Simulation summary

luzonite-type InGa3P4 (P-43m) / PBE / computed VBM–CBM gap 1.04 eV